DFT results

formula, symmetry, theory, remark, "energy of mixing ΔE_mix (reference states: LiGeNO and LiZrNO, both in space group Pmmn) [meV atom⁻¹]"
Li2ZrGeN2O2, Pmm2, sX-LDA, doubtful: it includes the strain energy of another functional's geometry, 134.9